First-principles data

- orthorhombic BaDyCuSe₃ [Cmcm, No. 63]: r²SCAN+rVV10 ΔE_f -1.86 eV atom⁻¹
- tetragonal Cu₁₆Be₇SnGeSi₇Te₃₂ [P4̄2m, No. 111]: HSEsol ΔE_f -0.22 eV atom⁻¹
- Y2V2O7 [Fd-3m]: HSE06 ΔE_f -3.16 eV atom⁻¹
- orthorhombic PmNiSi₂ [Cmcm, No. 63]: r2SCAN ΔE_f -0.87 eV atom⁻¹